Mn2IrAu in P4/mmm by MACE-MPA-0 (machine-learned potential) (remark: not the ground state) → B_0 141 GPa